First-principles data

La4Rh3 in contact with InGaP2(001)
functional: r2SCAN with HSE06 band edges
remark: this method failed its lab check
Schottky barrier height for electrons: 0.45 eV
Schottky barrier height for holes: 1.29 eV